DFT results

Ge2SO3 (P2_1, monoclinic); r2SCAN; ε(0): 6.4
SbAsN6 (R3, rhombohedral), +1.5% uniaxial strain along [11-20]; r2SCAN+D4 (remark: doubtful); ε(0): 13.2
Ba2CN2BrI (Cm, monoclinic), at 1.5 GPa; PBEsol; ε(0): 8.6
CsRb2SbF6 (R3); PBEsol; ε(0): 8.4
Mg3S2Se (Immm, orthorhombic); r2SCAN+D3(BJ); ε(0): 14.9
SrInClBr2 (P21/m), +1.2% biaxial strain in the (001) plane; r2SCAN; ε(0): 10.6
Cs2HfBr6 (R-3m, rhombohedral); r2SCAN; ε(0): 6.4
BaSrHf2O6 (R3), at 5 GPa; PBEsol; ε(0): 12.6
CsRb2KH4 (P4/mmm, tetragonal); PBEsol; ε(0): 13.0
ScGaZnO4 (R3m, rhombohedral), on the lattice of InGaZnO4; r2SCAN; ε(0): 16.0
SiO2 (Ibam, orthorhombic), -3.6% biaxial strain in the (010) plane; r2SCAN+D4; ε(0): 4.7; vs experiment: unstrained SiO2 (amorphous, silica glass): static permittivity = 3.8 (298 K)
Cd2Be2S3Se (R3m, rhombohedral), -1.5% uniaxial strain along [1-100]; PBEsol; ε(0): 9.3
MgBeCd4Se2Te4 (C2, monoclinic), +2% uniaxial strain along [010], other dimensions held; r2SCAN; ε(0): 10.2
CdB2GeO6 (R-3, rhombohedral); PBEsol; ε(0): 10.0
CsCaP (P4/nmm, tetragonal); r2SCAN; ε(0): 11.5
NaTaF6 (P4_2/mcm, tetragonal); PBEsol; ε(0): 15.0